Computed values

[r2SCAN+SOC] IrBiTe(001) surface (P213), slab thickness = 9.8 Å (remark: doubtful: it includes the strain energy of another functional's geometry): surface energy γ = 0.86 J m⁻²
[HSE12s] Ga4Al3AsSb6 (P1), neutral gallium-site vacancy (VGa) (site 3 of 4), 42-site supercell (remark: doubtful: a hybrid seldom loses a moment, so this one has probably kept a false state from its start): calculated electronic gap between occupied and empty levels = 0.000 eV, total spin magnetic moment of the cell = 0.000 μB, maximum spin magnetic moment on a single atom = 0.007 μB
[r2SCAN meta-GGA] SnGeSi2O8 (P2), neutral silicon-site vacancy (VSi) (site 2 of 2), 24-site supercell: total spin magnetic moment of the cell = 4 μB, maximum spin magnetic moment on a single atom = 0.658 μB
[r2SCAN+SOC] Sc4Ir2Si (R-3m) (remark: doubtful: it includes the strain energy of another functional's geometry): formation energy = -0.88 eV/atom
[r2SCAN meta-GGA] GeCu2O4 (C2/c), tin replacing germanium (SnGe), 1 of 4 replaced: total spin magnetic moment of the cell = 0.000 μB, maximum spin magnetic moment on a single atom = 0.689 μB
[DFT-LDA] Ga2AlP3 (Cm), neutral phosphorus-site vacancy (VP) (site 4 of 6), 36-site supercell (remark: doubtful): total spin magnetic moment of the cell = 0.103 μB, maximum spin magnetic moment on a single atom = 0.010 μB
[r2SCAN meta-GGA] ordered Ag3In0.5Al0.5 (R-3), magnesium replacing indium (MgIn), 1 of 4 replaced (remark: doubtful): energy of substitution = -0.22 eV
[MGGAC] WTiMo2S8 (P3m1), neutral tungsten antisite on the molybdenum site (WMo) (site 2 of 2), 36-site supercell: DOS within ~0.4 eV of EF = 0.139 states/eV per atom
[HSEsol] La2Pt6Pd2P (Cm): DOS within ~0.4 eV of EF = 0.354 states/eV per atom
[HISS] Al3AsSb2(100) surface (I-4m2), slab thickness = 4.3 Å: calculated band gap = 2.27 eV
[HSE06 hybrid DFT] K2Li2TiSe4 (C222): calculated band gap = 2.80 eV
[rev-vdW-DF2] ordered MoSe0.75Te1.25 (Cm): volume per atom = 23.7 Å^3/atom
[HISS] SrAu2SiSe4(010) surface (I222), slab thickness = 15.4 Å: valence band maximum below the vacuum level = 6.12 eV
[PET-OMAD-S+D3(BJ) (machine-learned potential)] SnSbSe3 (R-3): compression modulus = 39 GPa
[PET-OMat-S (machine-learned potential)] CoNiB (Fdd2): formation energy = -0.21 eV/atom
[HSE06 hybrid DFT] CaPt6B2 (P-31m), neutral B vacancy, 27-atom cell, from the pure elements (remark: doubtful: it includes the strain energy of another functional's geometry): defect formation energy = 2.27 eV